* Ca2Fe2Ge2N(010) surface in C2/m, film 5.9 angstroms in thickness: WC density of electronic states g(E) within roughly 0.2 eV on either side of the Fermi level 0.751 states/eV per atom, DOS spin polarization near E_F -21.80 %, maximum local spin moment 1.976 μ_B
* Ag2BaGe2, slab cut parallel to the (100) plane, roughly 9 Å in thickness, outermost Ag sites occupied by Au: optPBE-vdW (remark: doubtful) density of electronic states g(E) within roughly 0.2 eV on either side of the Fermi level 0.528 states/eV per atom
* TaPt2 in I4/mmm: r²SCAN+SOC density of electronic states g(E) within roughly 0.2 eV on either side of the Fermi level 0.395 states/eV per atom, Fermi velocity averaged over the Fermi surface 5.144 10⁵ m/s
* Au4Ni(110) surface in I4/m, film 13.4 angstroms in thickness: DFT (r2SCAN) density of electronic states g(E) within roughly 0.2 eV on either side of the Fermi level 0.505 states/eV per atom
* TiPdGe in P63mc: TM density of electronic states g(E) within roughly 0.2 eV on either side of the Fermi level 0.386 states/eV per atom
* Co2CuTi2(101) surface in P4/mbm, film 10.5 angstroms in thickness: DFT (r2SCAN) density of electronic states g(E) within roughly 0.2 eV on either side of the Fermi level 0.691 states/eV per atom
* FeNi6(10-11) surface in R-3, film 12.3 angstroms in thickness: HISS density of electronic states g(E) within roughly 0.2 eV on either side of the Fermi level 0.208 states/eV per atom, DOS spin polarization near E_F -9.07 %, maximum local spin moment 3.316 μ_B
* Y4ZnC2Bi in P-6m2: DFT (r2SCAN) density of electronic states g(E) within roughly 0.2 eV on either side of the Fermi level 0.720 states/eV per atom
* CaPRu(100) surface in P4/nmm, film 12.1 angstroms in thickness: MS-PBEl density of electronic states g(E) within roughly 0.2 eV on either side of the Fermi level 0.637 states/eV per atom
* Al2CoNi2Pt(110) surface in P4mm, film 4.0 angstroms in thickness: DFT (r2SCAN) density of electronic states g(E) within roughly 0.2 eV on either side of the Fermi level 0.614 states/eV per atom, DOS spin polarization near E_F -7.41 %, maximum local spin moment 1.883 μ_B
* Ag4Al3 in C2/m: DFT (r2SCAN) density of electronic states g(E) within roughly 0.2 eV on either side of the Fermi level 0.282 states/eV per atom
* CrRh5(10-10) surface in P-62m, film 12.0 angstroms in thickness: optB88-vdW density of electronic states g(E) within roughly 0.2 eV on either side of the Fermi level 1.475 states/eV per atom
* Cu3Au-type MgPt3(111) surface, film 9.0 angstroms in thickness: DFT (r2SCAN) (remark: doubtful) density of electronic states g(E) within roughly 0.2 eV on either side of the Fermi level 0.846 states/eV per atom
* α-BiLi(110) surface, film 21.3 angstroms in thickness: DFT (PBEsol) density of electronic states g(E) within roughly 0.2 eV on either side of the Fermi level 0.285 states/eV per atom
* GaTeY2(001) surface in Cmcm, film 8.2 angstroms in thickness: DFT (PBEsol) density of electronic states g(E) within roughly 0.2 eV on either side of the Fermi level 0.847 states/eV per atom
* AlAuCa(100) surface in P4/nmm, film 15.0 angstroms in thickness: DFT (r2SCAN) (remark: doubtful) density of electronic states g(E) within roughly 0.2 eV on either side of the Fermi level 0.547 states/eV per atom